Calculated properties

Task: estimate the r²SCAN result for the (001) surface of CuAl (Pmma).
Answer: surface energy 0.95 J/m2

Q: What does r²SCAN give for Ba3Mo2O9(11-26) (R-3c)?
A: The surface energy is 0.58 J/m2.

Task: estimate the r²SCAN result for AgAs2YZn(11-20) (P3m1).
Answer: surface energy 0.81 J/m2

Q: What does r2SCAN+rVV10 give for the (100) surface of PdSe2O5 (C2/c)?
A: The surface energy is 0.22 J/m2.

Task: estimate the r²SCAN result for the (01-18) surface of LiSrLa3ZnSb2O12 (R3).
Answer: surface energy 1.20 J/m2

Q: What does r²SCAN give for Si4TcV(0001) (P6_422) (remark: may be polar)?
A: The surface energy is 2.01 J/m2.

Task: estimate the r²SCAN result for Cu3Li(213) (I4/mmm).
Answer: surface energy 1.32 J/m2

Q: What does r²SCAN give for the (001) surface of Ti8C2N5 (P41212)?
A: The surface energy is 1.76 J/m2.

Task: estimate the r²SCAN result for C7Ta8Zr3(30-2) (C2/m).
Answer: surface energy 2.08 J/m2

Task: estimate the r2SCAN+rVV10 result for the (112) surface of CuBSe2 (P-4m2).
Answer: surface energy 0.31 J/m2

Task: estimate the LDA result for C3Mg2Ta2(0001) (R-3m).
Answer: surface energy 0.66 J/m2

Task: estimate the r²SCAN result for the (21-30) surface of PdPt3Pb4 (P63/mmc).
Answer: surface energy 0.80 J/m2

Task: estimate the r²SCAN result for the (10-17) surface of Ni3Al2Si3 (R3m) (no spin).
Answer: surface energy 1.54 J/m2

Q: What does r²SCAN give for the (20-21) surface of W2IrN (P-6m2)?
A: The surface energy is 3.21 J/m2.

Q: What does r²SCAN give for O5SSn(100) (P4_122)?
A: The surface energy is 0.61 J/m2.

Q: What does r²SCAN give for the (010) surface of Cs8(NO2)(N3)7 (Pc)?
A: The surface energy is 1.02 J/m2.

Q: What does r2SCAN+rVV10 give for N4Sc5Zr(10-12) (P-3m1)?
A: The surface energy is 1.78 J/m2.

Task: estimate the PBEsol result for N16Re3Sc6Ta5(102) (Amm2).
Answer: surface energy 2.63 J/m2

Task: estimate the r²SCAN result for Ni5Pa(20-21) (P6/mmm).
Answer: surface energy 2.26 J/m2

Q: What does r²SCAN give for P9Ti8(100) (C2/m)?
A: The surface energy is 1.23 J/m2.

Task: estimate the r²SCAN result for C2NbZr(100) (I4_1/amd).
Answer: surface energy 1.54 J/m2

Task: estimate the r²SCAN result for O9Ta2Zn4(0001) (P-3c1).
Answer: surface energy 0.80 J/m2

Q: What does r2SCAN+rVV10 give for Ge10MoNaSe4Te8(10-12) (P3m1)?
A: The surface energy is 0.40 J/m2.

Q: What does r²SCAN give for stannite CZGS(001) (I-42m)?
A: The surface energy is 0.49 J/m2.